Calculated properties

- YAlCO (P63mc): HSE06, on the structure from r²SCAN+rVV10, of the electrons alone, at long wavelengths birefringence in HSE06 0.308, refractive index in HSE06 2.512
- ordered SnSe<sub>0.25</sub>S<sub>0.75</sub> (P-1): HSE06, on the structure from r²SCAN+rVV10, of the electrons alone, at long wavelengths birefringence in HSE06 0.245, refractive index in HSE06 3.550
- ordered Ge<sub>0.125</sub>Si<sub>0.875</sub>O<sub>2</sub> (P3<sub>1</sub>21): HSE06, on the structure from r²SCAN, of the electrons alone, at long wavelengths birefringence in HSE06 0.009, refractive index in HSE06 1.548
- BaSr<sub>2</sub>O<sub>3</sub> (P-3m1): HSE06, on the structure from r²SCAN, of the electrons alone, at long wavelengths birefringence in HSE06 0.001, refractive index in HSE06 1.870
- Gd<sub>3</sub>InO<sub>6</sub> (Ia-3): HSE06, on the structure from r²SCAN, of the electrons alone, at long wavelengths birefringence in HSE06 0.000, refractive index in HSE06 1.954
- Rb<sub>2</sub>TaF<sub>7</sub> (Pmmn): HSE06, on the structure from r²SCAN, of the electrons alone, at long wavelengths birefringence in HSE06 0.014, refractive index in HSE06 1.405
- GeNb2O6 (C2/c): HSE06, on the structure from r²SCAN, of the electrons alone, at long wavelengths birefringence in HSE06 0.231, refractive index in HSE06 2.346
- Ag<sub>2</sub>CdSiS<sub>4</sub> (Pc): HSE06, on the structure from r²SCAN, of the electrons alone, at long wavelengths birefringence in HSE06 0.051, refractive index in HSE06 2.315
- AgAlTe<sub>2</sub> (silver aluminum telluride) (I-42d): HSE06, on the structure from r²SCAN+rVV10, of the electrons alone, at long wavelengths birefringence in HSE06 0.028, refractive index in HSE06 2.682
- AgBSe<sub>2</sub> (I-42d): HSE06, on the structure from r²SCAN+rVV10, of the electrons alone, at long wavelengths birefringence in HSE06 0.132, refractive index in HSE06 2.740